Computed values

SiO₂ (amorphous, 4.1 surface OH per nm²), surface O atom (bonded to Si; accepting 2 H bonds from O; 0.6 Å below the adsorbate-free surface's top heavy atom) beside reacted 1,3-dimethylimidazol-2-ylidene (turned into C5H9N2 (with H from the slab, with no bond to the surface)), coverage 0.69 per nm² by HSE06 ΔSCF on r2SCAN+rVV10 geometries (remark: its lab check passed, but had no case like this; one small patch, and a learned potential made the glass; the surface is metastable, as it has a lower form; other products may be lower) -> O 1s XPS peak position on a binding-energy scale zeroed at the adsorbate-free surface's vacuum level and calibrated with one measured line 535.44 eV, O 1s BE shift from the substrate signal -2.73 eV
surface-hydroxylated m-HfO₂(1̄11) (2.3 OH_t and 2.3 OH_br per nm²), surface O atom (bonded to 2 Hf, and to C of the adsorbate; 0.6 Å below the adsorbate-free surface's top heavy atom) beside intact adsorbed CoCp(CO)2, coverage 0.76 per nm² by HSE06 ΔSCF on r2SCAN+rVV10 geometries (remark: its lab check passed, but had no case like this; a bond of the surface opens; less sure, as electrons probably drifted into a level that the hole pulls down) -> O 1s XPS peak position on a binding-energy scale zeroed at the adsorbate-free surface's vacuum level and calibrated with one measured line 536.66 eV, O 1s BE shift from the substrate signal 1.47 eV
amorphous HfO₂ MIM capacitor with Pt(111) electrodes, O atom (bonded to 3 Hf at 2.08 to 2.53 Å and 1 Pt at 2.12 Å; 2.2 Å into the amorphous HfO2 from the electrode's outer plane) in a stack by LAK ΔSCF on r2SCAN geometries (remark: atoms' shifts narrowly missed their lab check; one small model of the interface; the stack has a lower, rebuilt form; the oxide's binding energies are probably too high) -> O 1s CEBE (zero at E_F, scale calibrated to one measured line) 529.31 eV
hydroxyl-terminated α-Al₂O₃(0001) at a bridging OH coverage of 15.3 nm⁻², O atom (in C4H10AlO; bonded to C and Al; accepting an H bond from O) of the adsorbed product of the step O-H* + AlMe2(OiPr) → O-AlMe(OiPr)* + CH4, coverage 0.73 per nm² by PBEsol ΔSCF on r2SCAN+rVV10 geometries (remark: its lab check passed, but had no case like this; the product may have lower forms) -> O 1s XPS peak position on a binding-energy scale zeroed at the adsorbate-free surface's vacuum level and calibrated with one measured line 535.01 eV, O 1s BE shift from the substrate signal 0.67 eV
amorphous InGaZnO4 with 6.9 OH per nm², surface O atom (bonded to 2 Zn, and to Si of the adsorbate; 1.1 Å below the adsorbate-free surface's top heavy atom) beside intact adsorbed SiHCl3, coverage 0.86 per nm² by PBEsol ΔSCF on r2SCAN+rVV10 geometries (remark: its lab check passed, but had no case like this; one small patch, and a learned potential made the glass; the surface is metastable, as it has a lower form; at best metastable, as a reacted form is lower; a bond of the surface opens) -> O 1s XPS peak position on a binding-energy scale zeroed at the adsorbate-free surface's vacuum level and calibrated with one measured line 535.74 eV, O 1s BE shift from the substrate signal 1.09 eV
Ru(0001) slab with an ordered (2×2) overlayer of O adatoms in threefold hcp positions (¼ monolayer), surface O atom (bonded to 2 Ru, and to Si of the adsorbate; 0.6 Å above the adsorbate-free surface's top heavy atom) beside reacted Si(nPr)Cl3 (split into C3H7ClSi (on O and Ru) and 2 × Cl (on Ru)), coverage 0.99 per nm² by RPBE ΔSCF on r2SCAN+rVV10 geometries (remark: its lab check passed, but had no case like this; other products may be lower) -> oxygen 1s electron binding energy below the Fermi level after calibration against a single experimental peak 530.00 eV